When a (118)-oriented Pd<sub>4</sub>Cu<sub>3</sub>Al<sub>2</sub> surface (I4/mmm, no. 139) is calculated with r2SCAN, the work function is 4.55 eV. When a (310)-oriented La<sub>4</sub>ThSbTe<sub>4</sub> surface (I4/m, no. 87) is calculated with r2SCAN+rVV10, the work function is 3.12 eV. When a (100)-oriented Nd<sub>2</sub>Rh<sub>3</sub>Al<sub>9</sub> surface (Cmcm, no. 63) is calculated with r2SCAN, the work function is 3.83 eV. When a (100)-oriented In<sub>2</sub>VO<sub>5</sub> surface (Pnma, no. 62) is calculated with r2SCAN, the work function is 4.74 eV. When a (112)-oriented TiW<sub>3</sub> surface (Immm, no. 71) is calculated with r2SCAN, the work function is 4.80 eV. We ran r2SCAN+rVV10 on the (112) surface of Ag4TeS5 (I4/m) and found that its work function is 5.36 eV. When a (103)-oriented Y<sub>2</sub>B<sub>4</sub>C surface (Immm, no. 71) is calculated with r2SCAN, the work function is 3.26 eV. When a (001)-oriented BaZn surface (Pnma, no. 62) is calculated with r2SCAN, the work function is 2.57 eV. We ran r2SCAN on a (131)-oriented TiGaGe surface (Cmcm, no. 63) and found that its work function is 4.16 eV. We ran r2SCAN on a (110)-oriented Ni<sub>2</sub>Pd surface (Immm, no. 71) and found that its work function is 4.77 eV. We ran r2SCAN+rVV10 on a (001)-oriented La<sub>2</sub>UTc<sub>2</sub> surface (P4/mbm, no. 127) and found that its work function is 2.72 eV. We ran r2SCAN on a (20-21)-oriented LaMn<sub>2</sub>Ni<sub>3</sub> surface (P6/mmm, no. 191) and found that its work function is 3.47 eV.